- Ag4Br2I3Cl3 in Cm: rVV10 near-Fermi-level density of states (DOS, window half-width ≈ 0.4 eV) 0.675 states/eV per atom, Voigt–Reuss–Hill shear modulus 7.05 GPa, Young's modulus E in the Hill approximation 19.13 GPa, ω_max(Γ) of the simulation cell 218.4 cm^-1, E_mix (ref. Ag₂BrCl₃ and Ag₂BrI₃, both Pm) -4.818 meV atom⁻¹, isotropic Poisson ratio (VRH) 0.358
- RbCs₂As in Fm3̄m, #225: r²SCAN E_f -0.35 eV per atom
- KSnSb in R3m, #160: PET-OMat-S+D3(BJ) (machine-learned potential) c44 14.82 GPa, isotropic Poisson ratio (VRH) 0.233, longitudinal wave speed c_L in a polycrystal 3.161 km/s, polycrystalline shear wave velocity 1.865 km/s, Debye temperature (elastic) 186.4 K
- TiWRhGa in Imm2, #44: r2SCAN+D3(BJ) average volume per atom 14.6 Å3/atom